Calculated properties

harmonic transition-state theory on rev-vdW-DF2 predicts that the reaction HMe-amd* → Me-amd* + H* on Al/Sc-terminated Al3Sc(111) (HMe-amd: N,N'-dimethylacetamidine, Me-amd: N,N'-dimethylacetamidinate) (remark: this method missed its lab check on barriers) has a lg(k_fwd/s⁻¹) at 200 °C of 7.6, a lg(k_fwd/s⁻¹) at 300 °C of 8.7, a lg(k_fwd/s⁻¹) at 400 °C of 9.6, a log10 kb (s⁻¹ per site, unit coverages) at 300 °C of 2.2 and a log10 of the reactive sticking coefficient at 300 °C of 0.0. HSE06 predicts that a missing gallium atom with 2 added H near the interface of amorphous SiO2 on amorphous InGaZnO4 (2.6 Å into the a-InGaZnO4 from interface 1) (remark: one site in one model; this method missed its lab check) has a 17O isotropic hyperfine interaction at the main spin-bearing atom, charge state 0 of -41.7 MHz.